Computed values

Crystal, Symmetry, Theory, Computed band gap [eV]
AgTlRb2Br6, P21/c, r²SCAN+rVV10, 0.32
TlSnS, P-3m1, HSE06 hybrid DFT, 0.46
SbAsO3, R3m, HSE06 hybrid DFT, 4.41
LaLi2NaAs2, P-3m1, r2SCAN meta-GGA, 0.96
AuAsTe, P213, r²SCAN+rVV10, 0.00
YbCa4, P63/mmc, r²SCAN+rVV10, 0.00
CsSnCO3F, P-6m2, DD-r²SCANH with spin-orbit coupling, 4.80
NbTiS6, Cm, HSE06 hybrid DFT, 0.61
ZnCuSr3N3, I4mm, r2SCAN meta-GGA, 0.39
AlGa3Pt2, Pn-3m, r²SCAN+rVV10, 0.00
CaNbO4H, P21, HSE06 hybrid DFT, 4.57
bismuth(I) chloride (BiCl), C2/m, HSE06 hybrid DFT, 0.82